DFT results

Calculations on CdPtSn intermetallic (F-43m, #216) with MS-PBEl yield a volume per atom of 21.6 A^3/atom.

Calculations on Mg2ScSn intermetallic (P4/mmm, #123) (at 2 GPa) with DFT (PBEsol) yield a volume per atom of 20.6 A^3/atom.

Calculations on Hf2PtSe3STe2 (Cm, #8) with r2SCAN+D3(BJ) yield a volume per atom of 25.3 A^3/atom.

Calculations on manganese platinum germanide (Mn2PtGe) (P4/mmm, #123) with HSE03 yield a volume per atom of 15.7 A^3/atom.

Calculations on cadmium tin oxide (CdSnO3) (R3c, #161) with hybrid DFT (HSE06) yield a volume per atom of 12.3 A^3/atom.

With DFT (PBEsol), we obtain for InSb3N2As2 (P3m1) (remark: doubtful: it relaxed to a cell whose proportions differ from the given one's by over 8%) a volume per atom of 24.7 A^3/atom.

Calculations on Hf3TiIr4 intermetallic (Imm2, #44) with DFT (r2SCAN) yield a volume per atom of 16.8 A^3/atom.

With DFT (PBEsol), we obtain for monoclinic Ba2BiTaO6 (-2% uniaxial strain along [001]) a volume per atom of 15.4 A^3/atom.

With PET-MAD-S 1.6 (machine-learned potential), we obtain for ScBi2S4Br (C2/m, #12) a volume per atom of 25.0 A^3/atom.

With PET-OMat-S (machine-learned potential), we obtain for BaPt4Au intermetallic (P-6m2, #187) a volume per atom of 20.3 A^3/atom.

With SOGGA, we obtain for TiZnNi6 intermetallic (Cmmm, #65) a volume per atom of 11.0 A^3/atom.

With DFT (PBEsol), we obtain for lanthanum ruthenium germanide (LaRuGe) (P4/nmm, #129) a volume per atom of 21.4 A^3/atom.

Calculations on Pb3MgSe2Te2 (R3m, #160) with PET-MAD-S 1.6 (machine-learned potential) yield a volume per atom of 30.0 A^3/atom.

Calculations on Pb5SeTe4 (C2/m, #12) with DFT-LDA yield a volume per atom of 31.8 A^3/atom.

With DFT (r2SCAN), we obtain for LaCu2Ga3 intermetallic (P6/mmm, #191) (+1.6% biaxial strain in the (10-10) plane) a volume per atom of 17.6 A^3/atom.

Calculations on Mg8Sr3Er intermetallic (P-4m2, #115) with PET-OMat-S (machine-learned potential) yield a volume per atom of 29.6 A^3/atom.